DFT results

r²SCAN predicts that a neutral Lu vacancy (5-fold site) in Lu4B3C4 (P2/m) (44-atom cell, from the pure elements) (remark: doubtful: it includes the strain energy of another functional's geometry) has an E_form of 5.6 eV.

HSE gives a neutral Sc monovacancy (V_{Sc}) in ScHfPt4In2 (P-6m2) (32-atom cell, chemical potentials of the pure elements) (remark: doubtful: it includes the strain energy of another functional's geometry) an E_form of 4.8 eV.

HSE gives a neutral Ga monovacancy (V_{Ga}) (next to 1 Fe, 9 Ga and 1 Mn) in MnFeGa12 (Amm2) (28-atom cell, chemical potentials of the pure elements) (remark: doubtful: it includes the strain energy of another functional's geometry) an E_form of -0.4 eV.

AM05 gives a neutral Ti antisite on the Zr site (Ti_{Zr}) in ZrTiSn (P31m) (27-atom cell, chemical potentials of the pure elements) (remark: doubtful: it includes the strain energy of another functional's geometry) an E_form of 0.8 eV.

HSE predicts that neutral interstitial Br (Br_{i}) in TlGeSbBr6 (P312) (27-atom cell, chemical potentials of the pure elements) (remark: doubtful: it includes the strain energy of another functional's geometry) has an E_form of 1.4 eV.

GGA-PBEsol gives a neutral Li monovacancy (V_{Li}) (site 4 of 4) in Li4NbFe3O12 (P2) (40-atom cell, chemical potentials of the pure elements) (remark: not the ground state) an E_form of 4.8 eV.

GGA-PBEsol gives a neutral La antisite on the In site (La_{In}) in SrLaIn (P63/mmc) (36-atom cell, chemical potentials of the pure elements) an E_form of 2.5 eV.

SOGGA gives a neutral Al-on-Ni antisite (site 2 of 3) in Rh2Ni5Al7 (P2/m) (28-atom cell, from the pure elements) an E_form of 1.6 eV.

OFR2 predicts that a neutral Li vacancy in LiLuNiGe (F-43m) (32-atom cell, from the pure elements) (remark: doubtful: it includes the strain energy of another functional's geometry) has an E_form of 0.0 eV.

HSE gives a neutral O monovacancy (V_{O}) (site 1 of 2) in Ge2HfTiO6 (R3m) (40-atom cell, chemical potentials of the pure elements) (remark: doubtful: it includes the strain energy of another functional's geometry) an E_form of 5.3 eV.

PET-OMat-S (machine-learned potential) predicts that a neutral Ti monovacancy (V_{Ti}) in TiTaRu4Al2 (P4/mmm) (32-atom cell, chemical potentials of the pure elements) has an E_form of 5.0 eV.

GGA-PBEsol predicts that a neutral Sn monovacancy (V_{Sn}) in SnGe10Si (P3m1) (48-atom cell, chemical potentials of the pure elements) (remark: doubtful) has an E_form of 1.3 eV.

GGA-PBEsol predicts that a neutral H interstitial in RuCuAl3 (I4mm) (25-atom cell, from the pure elements) has an E_form of 0.6 eV.

GGA-PBEsol predicts that a neutral K monovacancy (V_{K}) in K2Y4Cu4Se9 (C2/m) (38-atom cell, chemical potentials of the pure elements) (remark: doubtful: it relaxed to a cell whose proportions differ from the given one's by over 8%) has an E_form of 2.7 eV.

GGA-PBEsol predicts that a neutral Te monovacancy (V_{Te}) (next to 6 Pb) in Pb3SnSe2Te2 (R3m) (32-atom cell, chemical potentials of the pure elements) has an E_form of 2.0 eV.

AM05 gives a neutral Ru monovacancy (V_{Ru}) in NbMo2RuN4 (P3m1) (32-atom cell, chemical potentials of the pure elements) (remark: doubtful: it includes the strain energy of another functional's geometry) an E_form of -1.8 eV.